First-principles data

PBEsol run on CoMnN₂ (#115) finished: formation energy = -0.28 eV per atom
r2SCAN+rVV10 run on CmOI (#59) finished: formation energy = -2.71 eV per atom